| Crystal | Space group | Case | Method | Result |
|---|---|---|---|---|
| SmLiS₂ | C2/m | - | r2SCAN+rVV10 | bulk modulus 56 GPa |
| Ni9CdInSnN3 | Amm2 | - | DFT-r2SCAN | density 8.98 g/cm³; energy above competing phases 12 meV/atom; cohesive energy 4.30 eV/atom; states at Fermi level 0.33 per eV per atom |
| YCuO2 | P21/m | no spin | r2SCAN+U | density 4.83 g/cm³ |
| Cd₃Ni₂Si | Fd3̄m | - | DFT-r2SCAN | density 8.84 g/cm³; energy above competing phases 86 meV/atom; cohesive energy 3.04 eV/atom; states at Fermi level 0.35 per eV per atom |
| Ca6Ag2SbTe9 | P-31m | - | DFT-r2SCAN | density 5.13 g/cm³; energy above competing phases 103 meV/atom; cohesive energy 3.51 eV/atom; states at Fermi level 0.62 per eV per atom |
| Mg₄PI₅ | P2₁/m | - | DFT-r2SCAN | shear modulus 13 GPa; Young's modulus 34 GPa |
| Nb₂Hf₃Sb₃ | P4/nmm | - | r2SCAN, for its lowest face | surface energy 0.52 J/m²; work function 4.16 eV |
| Hg5(SO4)S4 | I-4 | - | r2SCAN+rVV10 | net magnetic moment 0.00 μB/atom |
| K₅Cs₂SbTe₂ | I4/mmm | - | DD-r2SCANH with spin-orbit coupling | calculated band gap 2.32 eV |
| La3YRu6Os2 | R-3m | - | DFT-r2SCAN | density 11.03 g/cm³; energy above competing phases 55 meV/atom; cohesive energy 5.98 eV/atom; states at Fermi level 0.96 per eV per atom |
| Mo₃Fe₂O₁₂ | R3̄ | (011̄2) surface, slab: large | the study of adsorption in HSE06 (starting from r2SCAN's structures) | adsorption energy of Cl by HSE06 2.22 eV; adsorption energy of F by HSE06 2.73 eV; adsorption energy of Cl less that of F by HSE06 -0.51 eV |
| ZrMg₅₀Y₃ | P3m1 | - | DFT-r2SCAN | density 2.07 g/cm³; energy above competing phases 38 meV/atom; cohesive energy 1.90 eV/atom; states at Fermi level 0.50 per eV per atom |